Computed values

When the reaction HfCp(NMe2)3 → C11H22HfN3* + H* (by C-H scission; HfCp(NMe2)3 = (cyclopentadienyl)tris(dimethylamido)hafnium) at a full inhibitor layer of pyridine (bound by pyridine → pyridine*; 2.5 per nm²) on bare Ru(0001) (1.57 nm² cell) is calculated with rev-vdW-DF2//r2SCAN+rVV10 (remark: not checked against measurements; a product has no bond to the surface, and might desorb), the reaction energy from the separated reactants to the adsorbed products is 0.09 eV.

When ligand dissociation (Al(CH3CH(CH2)CH3)3Cl* → Al(CH3CH(CH2)CH3)2Cl* + CH3CH(CH2)CH3*) on the Al/Rh termination of RhAl(110) is calculated with optB88-vdW//rev-vdW-DF2 (remark: this method puts whole depositions too far uphill; an adsorbate has partly split), the reaction energy relative to isolated adsorbed species, without coadsorbate interactions is -0.88 eV.